Computed values

- CdSb2 in P-3m1, (0001) surface, 21.9 Å film: r2SCAN+D4 (remark: doubtful: it includes the strain energy of another functional's geometry) surface formation energy 0.9 J m-2
- orthorhombic RuIrCo$_{3}$ intermetallic in Imm2, orthorhombic, (010)-oriented surface, 3.5 Å film: BEEF-vdW (remark: doubtful: it includes the strain energy of another functional's geometry) surface formation energy 2.5 J m-2
- tetragonal CrRh intermetallic in P4/mmm, tetragonal, (110)-oriented surface, 7.4 Å film: MACE-MPA-0 (machine-learned potential) surface formation energy 2.2 J m-2
- tetragonal Pr$_{2}$Fe$_{2}$O$_{3}$Se$_{2}$ in I4/mmm, tetragonal, (100)-oriented surface, 3.9 Å film: SevenNet-0 (machine-learned potential) surface formation energy 0.7 J m-2